Q: What does r2SCAN+rVV10 give for a C atom (bonded to H and 2 C, and to Ir of the surface; C-C 1.50 to 1.52 Å, C-surface Ir 2.10 Å; one of 2 alike) of intact adsorbed RuCp2 on pristine iridium (111) substrate (adsorbed at an areal density of 0.98/nm²) (remark: partly dissociated, with a bond stretched by over 18%; at best metastable, as a reacted form is lower)?
A: The bond distance R(C–H) is 1.10 Å and the height relative to the topmost heavy atom of the surface before adsorption is 2.1 Å.

Task: estimate the binary-encounter-Bethe (BEB) theory on Hartree-Fock orbitals with an ωB97M-V threshold result for gaseous HfCl3(NEtMe) (name: trichloro(ethylmethylamido)hafnium) (remark: not checked against measurements; Hartree-Fock's electronic state may differ from DFT's).
Answer: rate coefficient for ionization by electron impact (Maxwell–Boltzmann distribution, k_BT_e = 2 eV) 3.8e-16 m³/s, rate coefficient for ionization by electron impact (Maxwell–Boltzmann distribution, k_BT_e = 3 eV) 3.5e-15 m³/s, rate coefficient for ionization by electron impact (Maxwell–Boltzmann distribution, k_BT_e = 5 eV) 2.6e-14 m³/s and rate coefficient for ionization by electron impact (Maxwell–Boltzmann distribution, k_BT_e = 10 eV) 1.4e-13 m³/s

Task: estimate the HISS result for H_i near the Al2O3/Al0.25Ga0.75N(0001) interface (1.2 Å into the amorphous Al2O3 from interface 1, the Ga face, (0001), of Al0.25Ga0.75N against Al2O3, bonded to 1 O at charge +1, bonded to 1 Al at charge -1, Fermi level at the VBM of Al0.25Ga0.75N, against H2 molecules) (remark: one site in one model; its depth differs with its charge; not checked against measurements).
Answer: defect formation energy E_f for q = -1 4.88 eV

Task: estimate the PBEsol on r2SCAN+rVV10 geometries result for the perovskite modification of BaSnO3 (pseudomorphic (001) layer, equibiaxial strain +1%, crystal symmetry P4/mmm, pseudocubic axis convention a ≤ b) (remark: this method missed its lab check).
Answer: optical dielectric constant along the a axis 5.07, electronic dielectric constant ε∞ along b 5.07 and ε∞ (E ∥ c) 5.03

Q: What does hybrid DFT (HSE06) give for substitutional Cd on the Si site (Cd_Si) in 4H-SiC (lowest-energy structure taken separately for each charge) (remark: its two charges lie on unlike sites or axes; not checked against measurements)?
A: The E(−/2−) - E_VBM is 1.47 eV, the pressure coefficient of ε(-1/-2) − EV is 6 meV/GPa and the pressure coefficient of the energy separation from the (-1/-2) level up to the CBM is -3 meV/GPa.

Task: estimate the CCSD(T)//ωB97X-D3(BJ) result for the gas-phase dissociation CoMe2 → CoMe + CH3 (remark: not checked against measurements; spin-contaminated).
Answer: bond dissociation energy (BDE) at 0 K 2.24 eV

Q: What does PBE0-D3(BJ)/SMD//B3LYP-D4 give for hydrolytic cleavage of the germanium–oxygen bond of the GeO2 model compound GeCl(OH)2-OGeH3 by H2O in an aqueous medium (in neat water with 3 additional explicit waters, associative route) (remark: this method missed its lab check; in ωB97M-V/SMD it lies below a neighboring minimum, so is no barrier from that side)?
A: The Gibbs free energy of the second transition state (H transfer) relative to the separated reactants at 25 °C is 16.6 kJ mol⁻¹ and the free energy of the H-transfer transition state TS3 relative to the isolated reactants at 25 °C is 8.3 kJ mol⁻¹.

Q: What does scalar-relativistic MP2 give for the Co + Ba system (two neutral atoms in free space) (vs. Ecm, classical scattering on the repulsive part of V(r), lowest state found) (remark: not checked against measurements; less sure, as one determinant describes the pair poorly; far from CCSD(T), as second order isn't enough)?
A: The momentum-transfer cross section at 100 eV is 4.14 Å², the momentum-transfer cross section at 300 eV is 2.72 Å², the momentum-transfer cross section at 1000 eV is 1.55 Å² and the momentum-transfer cross section at 3000 eV is 0.819 Å².

Task: estimate the harmonic transition-state theory on r2SCAN+rVV10//rev-vdW-DF2 result for the CH2C(CH2)O + O → CH2C(CH)O + OH reaction with all species adsorbed on Ru(10-15) (remark: the same calculation in rev-vdW-DF2 missed its lab check on barriers).
Answer: log₁₀(k1/s⁻¹), forward step, per site with θ = 1 for each adsorbed reactant, T = 200 °C -4.1, log₁₀(k1/s⁻¹), forward step, per site with θ = 1 for each adsorbed reactant, T = 300 °C -1.1, log₁₀(k1/s⁻¹), forward step, per site with θ = 1 for each adsorbed reactant, T = 400 °C 1.1 and 300 °C reverse rate constant per site at unit coverages, log10(k/s⁻¹) -0.7

Q: What does r2SCAN+rVV10 give for the band of the twist of SiH2 bonded to two Si (2 modes per cell) at the reacting site before the step H* + H* → H2(g) (with one atom from each of two neighbouring top atoms that aren't dimerised (SiH-H and SiH-H); each site atom also has an outer H) on H-covered Si(001)-2×1 (2.4 nm² cell) (remark: not checked against measurements; this method's intensities are noisy on Si and Ge, and weak ones by twofold or more)?
A: The IR intensity per cell with the field normal to the surface is 0.2 km/mol.

Task: estimate the DFT (LDA) result for polar orthorhombic (Pca21) ZrO2 with Al on 6.25% of the cation sites, Ce on 3.12% of the cation sites and compensating vacancies on 1.56% of the O sites (stress-free, one quasi-random Zr29Al2CeO63 cell, uniform polarization reversal with the polar and spacer layers swapping roles) (remark: not checked against measurements).
Answer: energy barrier to polarisation reversal, ΔEb 29.4 meV per formula unit, ΔE between final and initial polarization states, E_final − E_initial, with dopants kept on their original sites 16.8 meV per formula unit and Ps along c (ΔP/2) 47.2 μC/cm2

Task: estimate the r2SCAN+rVV10 + transition-state theory with a kT/h prefactor result for O vacancy near the amorphous HfO2/amorphous InGaZn4O7 interface (2.9 Å into the amorphous InGaZn4O7 from interface 2, total charge 0, reaction: the O vacancy + H2 → 2 H on its cations) (remark: one path at one site in one model; the reactants have a lower arrangement; not checked against measurements).
Answer: base-10 logarithm of the zero-point-corrected forward rate in s⁻¹ at 125 °C 9.0 and base-10 logarithm of the zero-point-corrected forward rate in s⁻¹ at 400 °C 10.9

Q: What does scalar-relativistic r2SCAN give for the H + Zn system (two neutral atoms in free space) (lowest-energy state found, separate α and β spatial orbitals)?
A: The Nα − Nβ at R = 1.2 Å is 1, the Nα − Nβ at R = 1.3 Å is 1 and the Nα − Nβ at R = 1.4 Å is 1.

Task: estimate the transition-state theory on r2SCAN+rVV10 result for the reaction [C5H4N]* + Hf(OtBu)4 → OtBu* + [C5H4N]Hf(OtBu)3* (Hf(OtBu)4 = tetrakis(tert-butoxo)hafnium) at a full inhibitor layer of pyridine (bound by pyridine → C5H4N* + ½ H2; 4.7 per nm²), less one molecule per cell, on clean (110) surface of tungsten (at a gas pressure of 10 Pa, in a 1.48 nm² simulation cell) (remark: not checked against measurements; from a constrained structure, not a true saddle; with estimated vibrations).
Answer: log10 of the forward prefactor in s⁻¹ at 250 °C, with the adsorbed state as the initial state 9.7 and log10 of the first-order rate constant for reaction of the adsorbed species, in s⁻¹, at 250 °C -25.9

Q: What does LAK on r2SCAN geometries give for an O atom (bonded to 1 In, 1 Ga and 1 Zn at 1.80 to 2.12 Å) in amorphous phase of In-Ga-Zn-O with 3:1:2 cation stoichiometry (no defects, quench #7) (remark: such values missed their lab check; a learned potential made the glass)?
A: The ¹⁷O quadrupolar coupling constant C_Q is 4.58 MHz.

Q: What does HSE06+D3(BJ)//r2SCAN+rVV10 give for a single Ta adatom on α-cristobalite SiO2(101) with 4.9 single silanols per nm² (unreacted with the surface) (remark: the same calculation in r2SCAN+rVV10 missed its lab check; rests on an intact structure that is metastable against reacting with the surface)?
A: The adsorption energy relative to the isolated gas-phase atom (positive = exothermic) is 1.15 eV.